Computed values

[r2SCAN+U] orthorhombic Mn3V2O8: phonon mean free path at 50% cumulative lattice thermal conductivity at 300 K (BTE, r2SCAN+U) = 37.1 nm, four-phonon scattering fraction for heat-carrying modes at 300 K from the Boltzmann transport equation with r2SCAN+U = 5.6 %, gain in phonon thermal conductivity at 300 K with a single isotope per element (r2SCAN with a Hubbard U) = 0 %
[r2SCAN+U] wolframite-type MnMoO4: phonon mean free path at 50% cumulative lattice thermal conductivity at 300 K (BTE, r2SCAN+U) = 11.5 nm, four-phonon scattering fraction for heat-carrying modes at 300 K from the Boltzmann transport equation with r2SCAN+U = 5.9 %, r2SCAN+U lattice thermal conductivity at 300 K for a grain size of 50 nm, normalized to the bulk value = 73.2 %